Simulation summary

Crystal & Space group & Case & Theory & Remark & Result \\
\hline
6-atom Cu nucleus on low-cristobalite SiO2(101) covered with 4.9 NH2 per nm² & - & lowest heaped or upright form & r2SCAN+rVV10 & may include a change of the surface itself; the surface is metastable, as it has a lower form & minimum Cu–Cu distance within the cluster 2.27 Å; shortest interatomic distance to N in the surface 1.98 Å; Bader net charge on the supported cluster (positive = electron-deficient) -0.10 e; Hirshfeld-partitioned net spin moment on the supported cluster 0.0 μ_B; metal–support adhesion energy of the whole cluster, with the free cluster held in its adsorbed shape (positive if bound) 2.77 eV \\
α-alumina & R-3c & point defect N_O, with the pure elements as reservoirs & r2SCAN with HSE06 band edges & not checked against measurements & energy of defect formation with the Fermi level at the gap centre 4.69 eV; stable charge state q at midgap EF -1 e \\
gas-phase reaction e + ZrCl4(PH3) → PH3⁺ + ZrCl4 + 2e & - & - & r2SCAN-D4//ωB97X-D3(BJ) & not checked against measurements & thermodynamic threshold energy at 0 K 10.06 eV \\
gas-phase reaction Ge(NEt2)4 + NH3 → Ge(NH2)(NEt2)3 + HNEt2 & - & - & transition-state theory on ωB97M-V//PBE0-D3(BJ) & not checked against measurements; the barrier from the reactants' complex may be much higher & log10 of the pseudo-first-order rate coefficient (s⁻¹) at 200 °C under 100 Pa of the co-reactant -14.9; log10 of the pseudo-first-order rate coefficient (s⁻¹) at 300 °C under 100 Pa of the co-reactant -12.0; log10 of the pseudo-first-order rate coefficient (s⁻¹) at 400 °C under 100 Pa of the co-reactant -9.9 \\
initially bare amorphous HfO2 surface at an adsorbed HBr coverage of 5.0 nm⁻² & - & 1.20 nm² cell & r2SCAN+rVV10 & a rebuilt layer, which a real surface needn't reach; from a provisional projection; one patch of a glass that a learned potential made & ⟨ICOHP⟩ of Br–Hf bonds, added Br bound to 1 Hf -4.33 eV; ICOBI bond index of the Br–Hf bonds, averaged over added Br with Hf coordination number 1 0.81 \\
a-InGaO (In:Ga = 3:1) & - & O atom (bonded to 3 In; to 3 In and 1 Ga without the defect; 3.00 Å from the defect) at interstitial H (charge -1; as a hydroxyl; nearest metals In at 2.6 Å, In at 2.6 Å, In at 2.6 Å, In at 2.8 Å and In at 3.1 Å) & LAK on r2SCAN geometries & such values missed their lab check; a learned potential made the glass; it may ionize in a larger cell; metals trap two of the electrons, and in HSE06 such forms are almost never as stable as charge +1; includes a lasting rearrangement of the glass & C_Q(¹⁷O) 2.92 MHz \\
[ZnF(OH)(H2O)3](aq) & - & trigonal bipyramidal, singlet & ωB97M-V/SMD//B3LYP-D4 with 12 explicit outer waters & - & combined IAO charge of all outer-sphere H2O molecules -0.10 e \\
a free-standing (110) film of 8 cation layers cut from monoclinic (P21/c) Hf0.5Zr0.5O2 & - & Hf and Zr in alternate planes, with 3 × (O replaced by NH) on each face per 38 Å² cell & r2SCAN+rVV10 & not checked against measurements; sensitive to the arrangement of H; the k-mesh can miss a band edge & average ionization potential of the two surfaces 5.08 eV; depth of the conduction band minimum below the vacuum level, averaged over both faces 1.38 eV; calculated VBM–CBM gap (counting any surface states) 3.71 eV \\
nickel monosilicide & Pnma & point defect He_i, under 1 bar of He, if no compound forms & PBEsol on rescaled r2SCAN geometries & not checked against measurements & log₁₀ solubility of He (He/host atomic ratio) at 100 °C -57.5; log₁₀ solubility of He (He/host atomic ratio) at 400 °C -34.9; log₁₀ solubility of He (He/host atomic ratio) at 800 °C -24.5 \\
bare W(110) slab & - & surface W atom (bonded to 10 W, and to C of the adsorbate; level with the adsorbate-free surface's top heavy atom; one of 3 alike) beside reacted tricarbonyl(2,3-dimethylbutadiene)ruthenium (split into C8H10O2Ru (on W) and CO (on W)), coverage 0.88 per nm² & PBEsol ΔSCF on r2SCAN+rVV10 geometries & its lab check passed, but had no case like this; other products may be lower & W 4f7/2 core-level binding energy relative to EF (calibrated against one experimental peak) 31.12 eV; binding energy offset of the tungsten 4f7/2 photoemission peak from the substrate's own peak -0.27 eV \\
bare Ru(0001) slab & - & C atom (in CO; bonded to O, and to Ru of the surface) of reacted CoCp(CO)2 (split into C6H5CoO (on Ru) and CO (on Ru)), coverage 0.99 per nm² & PBEsol ΔSCF on r2SCAN+rVV10 geometries & not checked against measurements; other products may be lower & XPS chemical shift of C 1s from C bonded to O and Co in gas-phase cyclopentadienylcobalt dicarbonyl, with the work function of the surface before adsorption added -2.01 eV \\
Cu(111) (clean surface) & - & dichlorobis(cyclopentadienyl)hafnium adsorbed on a full inhibitor layer of acetylacetone (enol) (bound by Hacac → C5H7O2* + ½ H2; 2.7 per nm²), less one molecule per cell,, 1.48 nm² cell & optB88-vdW//r2SCAN+rVV10 & not checked against measurements; the inhibitors move aside, over an unknown barrier & E_ads of the molecule (negative = bound) -1.18 eV \\
Mo(C2H5)Cl4* + H* → MoCl4* + C2H6* on Mo(110) & - & - & harmonic transition-state theory on rev-vdW-DF2 & this method missed its lab check on barriers; only an estimate, as no saddle converged; a reactant or product has no intact minimum; further bonds break past the saddle & log10 kb (s⁻¹ per site, unit coverages) at 300 °C -3.9 \\
gallium nitride & - & As_N–B_Ga, in its lowest form at each charge & r2SCAN & not checked against measurements & lowest principal elastic dipole moment at charge +1 and EF = Ev (positive sign: defect expands the lattice) 4.5 eV; median eigenvalue of Pij for q = +1 and EF = Ev (positive = lattice expansion) 6.3 eV; P1 in the +1 charge state for EF = Ev (elastic dipole principal values ordered P1 ≥ P2 ≥ P3, positive for dilatation of the crystal) 8.3 eV \\
gaseous CrCl2⁻ & - & anion of: chromium dichloride & ωB97M-V//ωB97X-D3(BJ) & - & 2S+1 (ground state) 6 \\
the Σ9 (111)/(-1-15)[1-10] asymmetric tilt grain boundary in CsCl-type RhAl & - & - & RPBE & not checked against measurements & ideal work of separation 2.60 J/m^2 \\
bare Cu(111) versus methylated amorphous SiO2 (a model of SiOCH), with 2.8 Si-CH3 and 1.4 OH per nm² & - & initial uptake of (diisopropylamino)silane after the inhibitor aniline (100 Pa; a layer with a one-molecule gap in each cell wherever it stays), precursor at 10 Pa & transition-state theory on optB88-vdW//r2SCAN+rVV10 (no better than guessing on published processes) & r2SCAN+rVV10 missed its lab check on sticking probabilities; first steps on ideal surfaces, not a film's selectivity; one patch of a glass that a learned potential made; the slab may have a lower form; this approach missed its lab check on selectivity; uptake on Cu(111) is rough; uptake on SiOCH is rough & log10[uptake rate on Cu(111) / uptake rate on SiOCH] at 150 °C 0.7; log10[uptake rate on Cu(111) / uptake rate on SiOCH] at 250 °C 1.8; log10[uptake rate on Cu(111) / uptake rate on SiOCH] at 350 °C 2.6 \\
silicon & - & C_Si–Zn_Si, charge -1, spin 1/2, about Cs symmetry, nucleus: Si with 3 Si at 2.34 to 2.36 Å and 1 Zn at 2.42 Å, 3.78 Å from the atom with the most spin & r2SCAN on HSE06 geometries & rough, as it's sensitive to the k-mesh; the isotropic part lacks core polarization & isotropic HFCC of ²⁹Si 6.32 MHz; axial component b of the ²⁹Si hyperfine tensor (A∥ = a + 2b) -0.91 MHz \\
the gas-phase reaction Si(OH)(OtBu)3 → Si(OH)2(OtBu)2 + Me2C=CH2 & - & - & r2SCAN-D4//PBE0-D3(BJ) & not checked against measurements & reaction enthalpy at 298 K 65.3 kJ/mol \\
single gas-phase pair of neutral N and Mn atoms & - & lowest electronic state found, spin-unrestricted & scalar-relativistic Hartree-Fock & unlike r2SCAN's & N↑ − N↓ at 1.2 Å separation 4; N↑ − N↓ at 1.3 Å separation 4 \\
4H-SiC & P63mc & S on C's site next to vanadium (V, which isn't a vacancy) on Si's site, 4H polytype, charge +2, Cs but nearly C3v symmetry, atom: the defect's S, with 3 Si and 1 V as neighbours & HSE06 at r2SCAN's lattice & - & Einstein wavenumber ν̃_E in the stiffest direction with the remaining atoms held fixed 402 cm-1 \\
amorphous Ga-Zn oxide (Ga:Zn = 1:1) & - & O atom (neighbours Ga at 1.83 Å (which has 4 O), Ga at 1.83 Å (4 O), Zn at 2.05 Å (5 O)), defect-free, quenched sample 1 & r2SCAN & not checked against measurements; a learned potential made the glass & initial-state O 1s core-level binding energy shift relative to the O average in the defect-free film -0.05 eV \\
Si_Hf at the 180° domain wall on (100) in polar orthorhombic HfO2 (space group Pca2_1) & - & with the tetragonal pattern kept and the polar layers in register, charge 0, defect at (0.5, 0, 0.5) of the non-polar parent's cell, one defect per 51 Å² of wall, wall moving with oxygen staying in its cation tetrahedron & PBEsol on r2SCAN+rVV10 geometries & not checked against measurements; the wall slides freely from some places; the fixed cell favours places midway through a step; depends on the cell's width; a well on the path isn't counted & overall migration barrier of the domain wall past the defect in the easier direction 1.390 eV; maximum cumulative energy rise as the domain wall passes the defect, harder direction 1.392 eV \\
β-Si3N4(0001) surface with 6.0 NH2/nm² and 6.0 NH/nm² & - & reaction N-H* + N-SiH3* → (N)2SiH2* + H2 (later ligand exchange; following N-H* + SiH3(NiPr2) → N-SiH3* + HNiPr2; the grafted Si is bonded to one NH of the surface), 1.50 nm² cell & ωB97M-V//r2SCAN+rVV10 with a CCSD(T) cluster correction & not checked against measurements & energy of reaction to the separated products 0.00 eV; reaction energy, final state = products on the surface before desorption -0.08 eV; energy cost of desorbing the gaseous product from the surface 0.08 eV \\
the gas-phase ligand exchange TaBr5 + Zn(C2H5)2 → Ta(C2H5)Br4 + Zn(C2H5)Br & - & - & PBE0-D3(BJ)//ωB97X-D3(BJ) & not checked against measurements & enthalpy of reaction at 298 K -57.0 kJ/mol \\
amorphous InGaZnO4 with a low mass density of 5.53 g cm⁻³ & - & O atom (neighbours In at 2.11 Å (which has 5 O), In at 2.23 Å (6 O), In at 2.25 Å (6 O), In at 2.33 Å (4 O); 3.52 Å from the defect) at an O vacancy (charge +1; the missing O was bonded to 3 In; nearest metals In at 2.1 Å, In at 2.3 Å, In at 2.4 Å, Ga at 3.6 Å and Zn at 3.7 Å) & r2SCAN & not checked against measurements; a learned potential made the glass; this form is never the stable one in HSE06 & Fermi contact coupling A_iso of ¹⁷O -64.2 MHz; principal value of A(¹⁷O) with the smallest magnitude -57.2 MHz; ¹⁷O hyperfine principal value (intermediate in magnitude) -57.2 MHz; principal ¹⁷O hyperfine coupling constant of largest magnitude -78.3 MHz \\
Hf0.5Zr0.5O2 (Pca2₁) doped with Ce at 6.25% of the cation sublattice & - & (111) film at 0% biaxial strain, one quasi-random Hf15Zr15Ce2O64 cell, uniform polarization reversal with oxygen crossing the cation planes, through Pbcm & PBEsol & not checked against measurements & transition-state energy for polarization switching, relative to the initial polar state 152.8 meV per formula unit; E_reversed − E_initial (dopants fixed in place) 0.0 meV per formula unit; spontaneous polarization Ps (half the switched charge along c) 68.6 μC/cm2 \\
gaseous CH2CHNCH2 & - & 10 Pa in 100 Pa of N2 & unimolecular rate theory on CCSD(T)//PBE0-D3(BJ) & the same calculation in ωB97M-V missed its lab check on main-group rates; faster routes may be missing & log10 of an upper bound on the total one-step unimolecular decomposition rate in s⁻¹ at 100 °C -31.7; log10 of an upper bound on the total one-step unimolecular decomposition rate in s⁻¹ at 200 °C -21.2; log10 of an upper bound on the total one-step unimolecular decomposition rate in s⁻¹ at 300 °C -14.4; log10 of an upper bound on the total one-step unimolecular decomposition rate in s⁻¹ at 400 °C -9.8; temperature at which the upper bound on the total single-step unimolecular decomposition rate constant reaches 0.01 s⁻¹ 705 °C \\
O at an interstitial site in amorphous In-Ga-Zn oxide (In:Ga:Zn = 3:2:1 at. ratio) & - & mean over sites & DD-PBE0 & a learned potential made the glass; not checked against measurements, and a related check on crystals missed & E_CBM - E(0/-2) 1.17 eV; E(0/-2) - E_VBM 2.10 eV \\
F atom elimination from LaF3 upon gas-phase electron capture to leave the LaF2⁻ anion & - & - & ωB97M-V//ωB97X-D3(BJ) & not checked against measurements & thermodynamic threshold energy at 0 K 5.83 eV \\
the aqueous equilibrium [Cr(H2O)6]³⁺ + C6H5O7³⁻ ⇌ [Cr(C6H5O7)(H2O)3] + 3 H2O & - & ligand, in any protonation state: citrate & PBE0-D3(BJ)/SMD//B3LYP-D4 with no outer waters & the same calculation in ωB97M-V/SMD missed its lab check; the method's mean absolute error on like measurements is 8.8 log units & log K for binding at 25 °C 42.7 \\
polar orthorhombic (Pca21) ZrO2 with Sn on 3.12% of the cation sites and uncompensated vacancies on 3.12% of the O sites & - & stress-free, one quasi-random Zr31SnO62 cell, single domain, axis 1 the long one and 3 along the polarization as counted from fluorite & PBEsol & not checked against measurements & piezoelectric modulus e33 -1.76 C/m2; piezoelectric modulus e31 -1.74 C/m2; piezoelectric modulus e32 -2.12 C/m2; piezoelectric modulus e15 -0.35 C/m2; piezoelectric modulus e24 0.77 C/m2 \\